First-principles data

Na2MnO3 (space group C2/m); r²SCAN+U; net magnetic moment 0.0 μB/atom